Calculated properties

[harmonic transition-state theory on RPBE//rev-vdW-DF2] SiHCl3* → SiHCl2* + Cl* step on Si-terminated t-WSi2(112) at a N(CH3)2 precoverage of 4.0 nm⁻², cell cross-section 1.24 nm^2 (remark: the barrier may be too low, as DFT didn't follow the whole path; the reactant is unbound in this method, so this means little): log10(kf/s⁻¹) at 200 °C = -0.3, log10(kf/s⁻¹) at 300 °C = 2.1, log10(kf/s⁻¹) at 400 °C = 3.7
[r²SCAN] polar orthorhombic Hf0.5Zr0.5O2 (S.G. 29, Pca21), 1.56% O site vacancies, uncompensated, biaxially strained (-2%) (111) film, single Hf16Zr16O63 SQS, coherent polarization reversal by exchange of the polar and nonpolar spacer layers (remark: the same calculation in r2SCAN+rVV10 missed its lab check; real films switch at far lower fields): intrinsic coercive field for forward switching, from the steepest slope of the energy path = 10.2 MV/cm, backward intrinsic coercive field (maximum-slope estimate from the switching path) = 7.7 MV/cm
[rev-vdW-DF2] SiBr3CH3 adsorbed on Si-terminated ZrSi2(021) (axes c < a < b) (remark: this method missed its lab check): surface binding energy of the adsorbate, Eb (negative if bound) = -0.51 eV, formation energy relative to CH4(g), SiH4(g), HBr(g) and H2(g) = -2.76 eV
[r2SCAN ΔSCF on r2SCAN+rVV10 geometries] clean (-111) face of HfO2 in the monoclinic phase, F atom (in F5W; bonded to W; 1.9 Å above the adsorbate-free surface's top heavy atom; one of 2 alike) of the adsorbed product of the step WF6 → WF5* + F*, surface coverage 0.76 nm⁻² (remark: not checked against measurements; the product may have lower forms): initial-state contribution to the F 1s core-level shift relative to F bonded to W in gas-phase WF6 = -1.30 eV
[HSE06 ΔSCF on r2SCAN+rVV10 geometries] clean MgO(100), surface Mg atom (bonded to 5 O, and to N of the adsorbate; 0.1 Å above the adsorbate-free surface's top heavy atom; one of 2 alike) beside intact adsorbed SiMe2(NMe2)2, surface coverage 0.71 nm⁻² (remark: its lab check passed, but had no case like this): Mg 2p3/2 binding energy shift relative to the substrate peak = 0.55 eV
[CCSD(T)//ωB97X-D3(BJ)] the gas-phase dissociation IrCp(N2) → Ir(N2) + Cp (remark: not checked against measurements): dissociation energy at 0 K = 3.57 eV
[ωB97M-V/SMD//B3LYP-D4] the aqueous cleavage of the Ge-Si bond of Ge(SiH3)(OH)2-SiH3 (a cluster model of SiGe) by water, 2 further explicit waters, in pure water, direct path with no adduct (remark: this method missed its lab check; ωB97M-V's barriers for Ge and SiGe are far above those from measured etch rates): gas-phase electronic contribution to ΔG‡ at 25 °C = 119.0 kJ mol⁻¹, solvation part of ΔG_act (continuum model, T = 25 °C) = -3.6 kJ mol⁻¹, ΔZPVE term in ΔG‡ (25 °C) = 3.3 kJ mol⁻¹, thermal enthalpy component of the free energy barrier at 25 °C = -2.9 kJ mol⁻¹, activation entropy term −TΔS‡ at 25 °C = 48.0 kJ mol⁻¹
[r2SCAN ΔSCF on HSE06 geometries] m-HfO2(001) on a-SiO2, O atom (bonded to 1 Si at 1.62 Å and 1 Hf at 2.02 Å with an angle of 149°; 2.5 Å from the defect's centre; 1.3 Å into the amorphous SiO2 from the interface) at an O vacancy with added 2 H (charge +2; 0.9 Å into the monoclinic HfO2 from the interface) in a stack (remark: atoms' shifts narrowly missed their lab check; one small model of the interface; includes this model's interface dipole): shift in the oxygen 1s binding energy from its average in the interior of the monoclinic HfO2 in the structure without the defect = 0.70 eV
[ωB97M-V/SMD//B3LYP-D4] the intermediate in the aqueous cleavage of the Si-O bond of Si(CH2CH2CF3)(CH3)2-OSiH3 (a cluster model of a silylated oxide or low-k film) by HF2⁻, 3 further explicit waters, etchant at 1 mol/L, associative path; at this point: adduct: WBI(Si–O_leaving) = 0.41, IAO partial charge of the central Si = 1.54 e, IAO charge on the leaving O = -0.97 e, Si–F Wiberg index for the newly created bond = 0.35
[r²SCAN] amorphous In-Ga-Zn oxide (In:Ga:Zn = 2:3:1), O atom (bonded to 1 In and 2 Ga at 1.86 to 2.23 Å), defect-free, quenched sample 6 (remark: such values missed their lab check; a learned potential made the glass): ¹⁷O quadrupole coupling C_Q (eQV_zz/h) = 5.19 MHz, EFG asymmetry parameter η = 0.27
[r2SCAN+rVV10 on rescaled r2SCAN geometries] TiTaN2 in I41/amd, O trapped at a vacancy of N, O next to 3 Ta and 3 Ti and 2 N (remark: not checked against measurements; the real crystal is probably full of vacancies, unlike this ideal one): Eb of interstitial O to the vacancy (no ZPE, Eb > 0 for attraction) = 4.06 eV, O–vacancy binding energy (relative to interstitial O, positive for attraction, with r2SCAN ZPE correction) = 4.13 eV
[HSE06 ΔSCF on r2SCAN+rVV10 geometries] α-cristobalite SiO2(101) slab with a surface Cl density of 4.9 atoms/nm², surface Cl atom (bonded to Al of the adsorbate; 0.6 Å above the adsorbate-free surface's top heavy atom) beside reacted AlMe2Cl (split into CH3AlCl2 (with Cl from the slab, on Cl) and CH3 (on Si)), surface coverage 0.61 nm⁻² (remark: its lab check passed, but had no case like this; other products may be lower): Cl 2p3/2 core ionization energy (relative to the vacuum level of the surface with no adsorbate, calibrated using one experimental peak) = 204.58 eV